First-principles data

r²SCAN+rVV10//rev-vdW-DF2 run on reaction of adsorbed cyclo[C(CHC)CHCHCHCH] with adsorbed O to adsorbed cyclo[C(CC)CHCHCHCH] and OH on Mo(110) (remark: not checked against measurements) finished: reaction energy at infinite separation of the adsorbed species = 0.90 eV
r²SCAN+rVV10//rev-vdW-DF2 run on reaction Ru(C2H5)Cp(CO)2* + O* → Ru(cyclo[CCHCHCHCH])(C2H5)(CO)2* + OH* on Ru(10-11) (remark: this method puts whole depositions too far uphill; a ligand is bound by another atom than usual; a pose with a barely broken bond is lower) finished: reaction energy at infinite separation of the adsorbed species = -1.01 eV
optB88-vdW//r²SCAN+rVV10 run on amorphous SiO2 with 4.1 OH per nm², reaction [C6H5O3P]H* + MoCl5 → [C6H5O3P]MoCl4* + HCl at a full inhibitor layer of phenylphosphonic acid (bound by PhPO3H2 + OH* → PC6H6O3* + H2O; 3.4 per nm²), 1.45 nm² cell (remark: not checked against measurements; a chelated product may be lower; one patch of a glass that a learned potential made; the slab has a lower form) finished: reaction energy from the separated reactants to the separated products = 0.57 eV